{"formula": "amorphous InGaZnO4 with a low mass density of 4.75 g cm⁻³", "case": "O atom (bonded to 1 Ga and 2 Zn; 2.93 Å from the defect) at an O vacancy (charge +2; the missing O was bonded to 2 In and 1 Ga; nearest metals In at 2.1 Å, In at 2.3 Å, Ga at 2.7 Å, Ga at 3.3 Å and Ga at 3.9 Å)", "xc": "DFT-r2SCAN", "remark": "such values missed their lab check; a learned potential made the glass", "¹⁷O NMR quadrupolar coupling parameter C_Q [MHz]": 4.32, "η (EFG)": 0.62}